First-principles data

formula	symmetry	case	experiment	method	remark	result
TaV3Pd4	I4mm	-	-	rMS-RPBEl	doubtful: it includes the strain energy of another functional's geometry	E_f -0.26 eV/atom
TiPd	P4/mmm	(110) surface, 21.7 Å film	-	r2SCAN+rVV10	-	mean density of states in a window of roughly ±0.2 eV centred on EF 1.245 states/eV per atom
ordered PbS₀.₅Se₀.₅	#129	neutral Se-on-Pb antisite defect (next to 5 S and 1 Se), 32-atom cell, from the pure elements	-	rMS-RPBEl	doubtful: it includes the strain energy of another functional's geometry	E_f 2.84 eV
monoclinic RuP₄	-	(010) face, 4.7 Å film	-	HSE06	-	mean nearest-neighbor separation 2.210 angstrom; film thickness measured between the outermost atomic centers 4.082 angstrom; minimum atomic pair distance r_min 2.189 angstrom
Ti₃Se	#82	-	-	LDA	doubtful: it includes the strain energy of another functional's geometry	E_f -0.73 eV/atom
Fe2NiAl3	P4/mmm	Zn substituting for Al (next to 6 Al, 4 Fe and 4 Ni), 1 in 12	-	GGA-PBEsol	-	substitution energy 1.06 eV
Ti4TaAl5	P4/mmm	(110) surface, 5.9 Å film	-	r2SCAN+SOC	-	workfunction 4.13 eV
chalcopyrite-type ZnSiP₂	-	Si-site Fe, 1 in 8	undoped ZnSiP2 (chalcopyrite, I-42d): band gap 2.07 eV (pseudodirect)	HSE06	-	calculated widest band gap in the vicinity of the Fermi level 1.400 eV; calculated energy gap between occupied and unoccupied states 1.400 eV